Simulation summary

Q: What does DFT-r2SCAN give for tetragonal La$_{2}$Ni$_{4}$Sb$_{3}$As (P-4m2)?
A: The As 4p PDOS at E$_{F}$ (states/eV/As atom) is 0.20.

Task: estimate the r2SCAN+rVV10 result for K3AgTe4 (Immm).
Answer: Ag 4d PDOS at E$_{F}$ (states/eV/Ag atom) 0.18, Te 5s PDOS at E$_{F}$ (states/eV/Te atom) 0.022 and Te 5p PDOS at E$_{F}$ (states/eV/Te atom) 0.50

Task: estimate the DFT-r2SCAN result for orthorhombic Ba$_{3}$ZnIn$_{2}$ (Cmmm).
Answer: Ba 5d PDOS at E$_{F}$ (states/eV/Ba atom) 0.69, Zn 3d PDOS at E$_{F}$ (states/eV/Zn atom) 0.004, In 5s PDOS at E$_{F}$ (states/eV/In atom) 0.048 and In 5p PDOS at E$_{F}$ (states/eV/In atom) 0.85

Task: estimate the DFT-r2SCAN result for tetragonal Zr$_{4}$Bi$_{2}$Sb (I-42d).
Answer: Zr 4d PDOS at E$_{F}$ (states/eV/Zr atom) 0.92, Bi 6s PDOS at E$_{F}$ (states/eV/Bi atom) 0.014, Bi 6p PDOS at E$_{F}$ (states/eV/Bi atom) 0.13, Sb 5s PDOS at E$_{F}$ (states/eV/Sb atom) 0.014 and Sb 5p PDOS at E$_{F}$ (states/eV/Sb atom) 0.11

Task: estimate the DFT-r2SCAN result for monoclinic La$_{8}$CoIr$_{2}$ (C2/m).
Answer: La 5d PDOS at E$_{F}$ (states/eV/La atom) 0.79, La 4f PDOS at E$_{F}$ (states/eV/La atom) 0.081, Co 3d PDOS at E$_{F}$ (states/eV/Co atom) 0.42 and Ir 5d PDOS at E$_{F}$ (states/eV/Ir atom) 0.12

Q: What does DFT-r2SCAN give for Zr3BS2 (C2/m)?
A: The Zr 4d PDOS at E$_{F}$ (states/eV/Zr atom) is 0.42, the B 2p PDOS at E$_{F}$ (states/eV/B atom) is 0.063 and the S 3p PDOS at E$_{F}$ (states/eV/S atom) is 0.045.

Q: What does DFT-r2SCAN give for hexagonal CaPd$_{2}$Ag$_{3}$ (P6/mmm)?
A: The Ca 3d PDOS at E$_{F}$ (states/eV/Ca atom) is 0.19, the Pd 4d PDOS at E$_{F}$ (states/eV/Pd atom) is 0.17 and the Ag 4d PDOS at E$_{F}$ (states/eV/Ag atom) is 0.044.

Task: estimate the DFT-r2SCAN result for BC8 Si.
Answer: Si 3p PDOS at E$_{F}$ (states/eV/Si atom) 0.034